Computed values

Within HSE06 ΔSCF on r2SCAN geometries, an O atom (of a hydroxyl; neighbours Ga at 1.89 Å (which has 4 O), Ga at 1.89 Å (4 O); H at 1.005 Å; 1.0 Å from the defect) at interstitial H (charge +1; as a hydroxyl; nearest metals Ga at 2.4 Å, Zn at 2.6 Å, Ga at 2.6 Å, Ga at 3.1 Å and Zn at 3.1 Å) in amorphous InGaZnO4 (remark: a learned potential made the glass; without the cell's charged background, about 0.2 eV higher per unit of positive charge) is found to have a core-level O 1s binding-energy shift (relative to its element's mean in the defect-free film) of 2.41 eV.